Computed values

| Formula | Space group | System | Theory | Remark | Result |
|---|---|---|---|---|---|
| CaF2-type PtAl₂ | - | zinc substituting for platinum (Zn_Pt), 12.5% Zn doping | r2SCAN | - | density of electronic states g(E) within roughly 0.4 eV on either side of the Fermi level 0.354 states/eV per atom |
| tetragonal Ba₂Au₄In₃Sb | P-4m2 | neutral vacancy on the gold sublattice (V_Au) (site 1 of 3), periodic cell with 30 atoms | rMS-RPBEl | - | density of electronic states g(E) within roughly 0.4 eV on either side of the Fermi level 0.489 states/eV per atom |
| tetragonal Mg₂FeRh₄Ge | P4/mmm | neutral vacancy on the magnesium sublattice (V_Mg) (site 2 of 2), periodic cell with 32 atoms | PBEsol | - | density of electronic states g(E) within roughly 0.4 eV on either side of the Fermi level 0.435 states/eV per atom; spin polarization near the Fermi level 13.41 %; net spin magnetization integrated over the cell 17.5 μB; largest single-site spin moment (m_max) 3.277 μB |
| monoclinic Li₂Mg₄Ni₂Ag | Cm | - | HSE06 | - | density of electronic states g(E) within roughly 0.4 eV on either side of the Fermi level 0.346 states/eV per atom |
| monoclinic MnFePt₂Ni₄ | C2/m | zinc substituting for iron (Zn_Fe), site fraction 1/4 | r2SCAN+rVV10 | - | density of electronic states g(E) within roughly 0.4 eV on either side of the Fermi level 0.820 states/eV per atom; spin polarization near the Fermi level -54.72 %; net spin magnetization integrated over the cell 38.66 μB; largest single-site spin moment (m_max) 3.715 μB |
| triclinic HfTi₂N₃ | P-1 | neutral vacancy on the titanium sublattice (V_Ti) (site 2 of 2), periodic cell with 24 atoms | PBEsol | - | density of electronic states g(E) within roughly 0.4 eV on either side of the Fermi level 0.351 states/eV per atom |
| tetragonal La₈SiBi₅ | I-4 | neutral oxygen interstitial (Oᵢ), periodic cell with 28 atoms | PBEsol | - | density of electronic states g(E) within roughly 0.4 eV on either side of the Fermi level 0.786 states/eV per atom |
| rhombohedral Sc₂IrNi₃ | R-3m | - | rMS-RPBEl | - | density of electronic states g(E) within roughly 0.4 eV on either side of the Fermi level 0.871 states/eV per atom |
| monoclinic Ta₂NbWSi₈ | P2/m | - | r2SCAN | - | density of electronic states g(E) within roughly 0.4 eV on either side of the Fermi level 0.244 states/eV per atom |
| tetragonal Au₂In | I4/mmm | palladium substituting for gold (Pd_Au), site fraction 1/18 | r2SCAN+rVV10 | - | density of electronic states g(E) within roughly 0.4 eV on either side of the Fermi level 0.311 states/eV per atom |
| orthorhombic TaNb₂Mo₅ | Fmmm | - | HSE06 | - | density of electronic states g(E) within roughly 0.4 eV on either side of the Fermi level 0.486 states/eV per atom |
| LaLiIn5 | P4/mmm | - | r2SCAN | - | density of electronic states g(E) within roughly 0.4 eV on either side of the Fermi level 0.408 states/eV per atom |
| monoclinic HfTi₃Rh₄Si₄ | Pm | - | PBEsol | - | density of electronic states g(E) within roughly 0.4 eV on either side of the Fermi level 0.702 states/eV per atom; G_VRH 100.0 GPa; Hill-averaged Young's modulus 257.9 GPa; maximum zone-centre phonon frequency ω_max of the modelled cell 412.3 cm-1; ΔE_mix vs. Pnma TiRhSi and Pnma HfRhSi 3.695 meV/atom; Poisson's ratio (Voigt–Reuss–Hill average) 0.289 |
| orthorhombic PbO₂ | Pnma | ruthenium substituting for lead (Ru_Pb), site fraction 1/8 | r2SCAN | - | density of electronic states g(E) within roughly 0.4 eV on either side of the Fermi level 0.174 states/eV per atom |
| hexagonal MnPtGe | P-6m2 | nickel substituting for platinum (Ni_Pt), site fraction 1/12 | r2SCAN | - | density of electronic states g(E) within roughly 0.4 eV on either side of the Fermi level 0.377 states/eV per atom; spin polarization near the Fermi level -25.96 %; net spin magnetization integrated over the cell 46.88 μB; largest single-site spin moment (m_max) 4.130 μB |
| monoclinic V₂W | C2/m | - | HSE06 | - | density of electronic states g(E) within roughly 0.4 eV on either side of the Fermi level 0.829 states/eV per atom |
| LaRu2In2B | P4/mmm | - | PBEsol | - | density of electronic states g(E) within roughly 0.4 eV on either side of the Fermi level 0.442 states/eV per atom |
| hexagonal BaAgBi | P-6m2 | - | PBEsol | doubtful | density of electronic states g(E) within roughly 0.4 eV on either side of the Fermi level 0.268 states/eV per atom |
| rhombohedral SrHfP₂ | R3m | tellurium substituting for phosphorus (Te_P) (6-fold site), site fraction 1/14 | HISS | - | density of electronic states g(E) within roughly 0.4 eV on either side of the Fermi level 0.155 states/eV per atom |
| Zr4AuN3 | P63/mmc | neutral Au vacancy, 48-atom cell | WC | - | density of electronic states g(E) within roughly 0.4 eV on either side of the Fermi level 0.440 states/eV per atom |
| tetragonal HfTiNi₂Ge₄ | P4mm | - | LDA | - | density of electronic states g(E) within roughly 0.4 eV on either side of the Fermi level 0.669 states/eV per atom |
| rhombohedral Y₈GeAs₃Te₃ | R-3m | - | r2SCAN | - | density of electronic states g(E) within roughly 0.4 eV on either side of the Fermi level 0.404 states/eV per atom |
| cubic FeCo₇ | Fm-3m | neutral iron on the cobalt site (Fe_Co) (next to 12 Co), periodic cell with 32 atoms | LDA | - | density of electronic states g(E) within roughly 0.4 eV on either side of the Fermi level 1.288 states/eV per atom; spin polarization near the Fermi level -39.67 %; net spin magnetization integrated over the cell 55.67 μB; largest single-site spin moment (m_max) 2.620 μB |
| rhombohedral TiInNi₂O₆ | R3 | - | SCAN | - | density of electronic states g(E) within roughly 0.4 eV on either side of the Fermi level 0.203 states/eV per atom; spin polarization near the Fermi level 99.90 %; largest single-site spin moment (m_max) 1.395 μB |